First-principles data

Compound & System & Method & Remark & Size of the largest atomic moment that opposes the main one (in its PAW sphere) [μB] & Size of the largest atomic moment (in its PAW sphere) [μB] \\
\hline
one NH3 molecule on free-standing graphene with a six-atom hole (one ring) & at the physisorption minimum & HSE06-D3(BJ) on r2SCAN+rVV10 geometries & the molecule can also react with the sheet & 0.58 & 0.58 \\
one Kr atom on free-standing graphene with a six-atom hole (one ring) & at the transition state for passing through & rev-vdW-DF2 on r2SCAN+rVV10 geometries & - & 0.52 & 0.52 \\